Calculated properties

1. Pd₂Pt₆Si [Immm], -1% [010] uniaxial strain: DFT-r2SCAN volume 14.8 Å³ per atom